Compound  Symmetry  Theory  Bader volume averaged over Ba sites [Å³]  Bader volume averaged over La sites [Å³]  Bader volume averaged over Mg sites [Å³]
orthorhombic BaLaMg6  Amm2, no. 38  r2SCAN  31.7  32.8  29.3